r2SCAN-L gives monoclinic Zr2MoWSi2 (space group No. 12) (remark: doubtful: it includes the strain energy of another functional's geometry) a mixing energy relative to ZrMoSi and ZrWSi in the I4/mmm structure of 0.854 meV per atom.